With rev-vdW-DF2//r2SCAN+rVV10, we obtain for the etch step (*Si)(*SiH)2SiCl + H2O(g) → (*Si)(*SiH)SiCl(OH) + *SiH2 (H2O breaking the Si-Si chain bond) on (110) surface of silicon with every outermost atom terminated by a single hydrogen atom (simulation cell of 1.25 nm²) (remark: r2SCAN+rVV10 missed its lab check on barriers) an E_act (adsorbed reactants → TS) of 2.33 eV, a saddle-point energy relative to the separated-reactant asymptote of 2.15 eV and a ΔE‡_rev of 1.56 eV.
With ωB97M-V//r2SCAN+rVV10, we obtain for the reaction O-ZrCl3* + H2O → O-ZrCl2(OH)* + HCl (co-reactant's ligand exchange; following O-H* + ZrCl4 → O-ZrCl3* + HCl; the grafted Zr is bonded to one O and one OH of the surface) on amorphous InGaZnO4 with 6.9 OH per nm² (1.16 nm² cell) (remark: r2SCAN+rVV10 missed its lab check on barriers; a higher saddle may lie on the way; one patch of a glass that a learned potential made; other bonds change too; the reference surface relaxed to a lower form) a barrier height referenced to the adsorbed state of 1.04 eV, a ΔETS with reactants at infinite separation as reference of 0.20 eV, an activation energy of the reverse reaction starting from the adsorbed products of 0.10 eV and an overall barrier height, largest energy difference between any state and a later, higher one, counting desorption of 1.25 eV.
With HSE06-D3(BJ)//r2SCAN+rVV10, we obtain for the reaction F* + MoOCl4 → Cl* + MoOFCl3 on amorphous Al2O3 slab terminated by 7.2 F per nm² (A = 1.11 nm² per cell) (remark: r2SCAN+rVV10 missed its lab check on barriers; a lower path may exist; includes a rearrangement of the surface; one patch of a glass that a learned potential made; the slab has a lower form) a surface reaction barrier starting from the adsorbed state of 0.99 eV.
Calculations on the etch step (*N)SiF3 + H(g) → *NH + SiF3(g) (H• breaking the last Si-N back bond, from the N side; once the site has reacted with 2 HF) on amorphous Si3N4 with surface concentrations [F] = 4.3 nm⁻² and [NH] = 4.3 nm⁻² (at a site with one Si that starts bonded to F at 1.57, F at 1.58, F at 1.58 and N at 1.67 Å, whose 1.67 Å bond breaks, 1.16 nm² cell) with rev-vdW-DF2//r2SCAN+rVV10 (remark: r2SCAN+rVV10 missed its lab check on barriers; a lower path may exist; its edge-sharing tetrahedra may be unusually reactive; one patch of a glass that a learned potential made; one site of one small amorphous model; semilocal DFT tends to lower or remove radicals' barriers; the surface is metastable, as it has a lower form) yield an E_act (adsorbed reactants → TS) of 1.03 eV, a saddle-point energy relative to the separated-reactant asymptote of 0.94 eV, a reverse barrier height measured from the adsorbed product state of 1.38 eV and an overall activation barrier including desorption (largest uphill energy difference from any state to a later one) of 1.03 eV.
Calculations on the etch step (*Si)2(*SiH)Ge(OH) + H2O(g) → (*Si)(*SiH)Ge(OH)2 + *SiH (H2O breaking the Ge-Si back bond) on (100)-oriented Si0.5Ge0.5 with a 2×1 surface whose dimer atoms each carry one H (fourfold-coordinated Ge, initially 1.81 Å from O and 2.40/2.42/2.46 Å from its Si neighbors, 2.42 Å bond dissociates, 1.22 nm² simulation cell) with HSE06-D3(BJ)//r2SCAN+rVV10 (remark: r2SCAN+rVV10 missed its lab check on barriers; one random arrangement of the alloy) yield an E_act (adsorbed reactants → TS) of 1.85 eV, a saddle-point energy relative to the separated-reactant asymptote of 1.39 eV and a ΔE‡_rev of 0.95 eV.
Calculations on the reaction SiMe3(NMe2) → SiMe3* + NMe2* (dissociative adsorption) on bare Cu(100) (1.01 nm² cell) with RPBE//r2SCAN+rVV10 (remark: r2SCAN+rVV10 missed its lab check on barriers; a lower path may exist) yield a barrier height referenced to the adsorbed state of 2.05 eV, a ΔETS with reactants at infinite separation as reference of 2.72 eV, a backward reaction barrier of 1.37 eV and an overall kinetic barrier (largest cumulative energy climb between any state and a later one) of 2.72 eV.
With rev-vdW-DF2//r2SCAN+rVV10, we obtain for the reaction Ru(EtCp)2 → C14H17Ru* + H* (by C-H scission; Ru(EtCp)2 = bis(ethylcyclopentadienyl)ruthenium) on native oxide of tungsten, modeled as amorphous WO3 with 4.1 OH per nm² (A = 1.46 nm² per cell) (remark: r2SCAN+rVV10 missed its lab check on barriers; a higher saddle may lie on the way; an unconfirmed saddle; one patch of a glass that a learned potential made) a surface reaction barrier starting from the adsorbed state of 1.56 eV and a ΔE‡ relative to the separated reactants of 0.59 eV.
Calculations on the reaction MoO2Br2 → MoO2Br* + Br* on a-TiO2 with a surface OH coverage of 4.1 per nm² (A = 1.46 nm² per cell) with ωB97M-V//r2SCAN+rVV10 (remark: r2SCAN+rVV10 missed its lab check on barriers; one patch of a glass that a learned potential made; the saddle may be that of another motion) yield a surface reaction barrier starting from the adsorbed state of 0.37 eV and a ΔE‡ relative to the separated reactants of -1.01 eV.
Calculations on the etch step (*C)3SiF + HF(g) + H2O(g) → (*C)2SiF2 + *CH + H2O(g) (HF breaking the Si-C back bond, with H2O as the proton's relay) on H-covered 4H-SiC(0001) with one adatom bound to each topmost Si (simulation cell of 0.98 nm²) with rev-vdW-DF2//r2SCAN+rVV10 (remark: r2SCAN+rVV10 missed its lab check on barriers; on the hexagonally stacked one of this polytype's two terraces; the saddle covers only part of the step) yield an E_act (adsorbed reactants → TS) of 2.97 eV, a saddle-point energy relative to the separated-reactant asymptote of 2.25 eV, a reverse barrier height measured from the adsorbed product state of 1.53 eV and an overall activation barrier including desorption (largest uphill energy difference from any state to a later one) of 2.97 eV.
Calculations on the etch step (*O)2SiF2 + PF3(g) → (*O)SiF3 + *OPF2 (PF3 breaking the Si-O back bond; once the site has reacted with 1 HF) on a-SiO2 surface with OH coverage of 4.1 nm⁻² (at the Si atom initially bonded to two F (1.57, 1.58 Å) and two O (1.60, 1.61 Å), 1.61 Å bond cleaved, 1.45 nm² surface cell) with r2SCAN+rVV10 (remark: this method missed its lab check on barriers; one patch of a glass that a learned potential made; one site of one small amorphous model; the surface is metastable, as it has a lower form) yield an E_act (adsorbed reactants → TS) of 1.96 eV, a saddle-point energy relative to the separated-reactant asymptote of 1.41 eV, a ΔE‡_rev of 1.71 eV and an Ea,overall (largest value of later-state energy minus earlier-state energy) of 1.96 eV.
Calculations on the etch step *ReCl3 + *Cl → ReCl4(g) (the Re is an adatom, and takes Cl from the terrace) on Re(0001) with 1.0 Cl per nm² on its terrace (1.05 nm² cell) with RPBE//r2SCAN+rVV10 (remark: not checked against measurements; a higher saddle may lie on the way) yield an Ea of 0.76 eV and an Ea,rev (from the adsorbed products) of 0.08 eV.
With rev-vdW-DF2//r2SCAN+rVV10, we obtain for the reaction O-H* + Ge2H6 → O-GeH3* + GeH4 on a-Si2N2O surface with 1.7 NH2 nm⁻², 3.4 OH nm⁻² and 3.4 NH nm⁻² (A = 1.18 nm² per cell) (remark: r2SCAN+rVV10 missed its lab check on barriers; a lower path may exist; its edge-sharing tetrahedra may be unusually reactive; one patch of a glass that a learned potential made; the saddle may be that of another motion; the slab has a lower form) a surface reaction barrier starting from the adsorbed state of 1.66 eV and a ΔE‡ relative to the separated reactants of 1.25 eV.